Task: estimate the r2SCAN+rVV10 shifted to the HSE06 gap result for W3MoTe6Se2 (space group P-6m2).
Answer: n_∞ 3.79, optical permittivity ε_opt 14.4, optical constant n at 589 nm 4.41, optical birefringence (λ → ∞) 0.766, Δn at 589 nm 0.949 and direct absorption onset at α = 1 μm⁻¹ 1.40 eV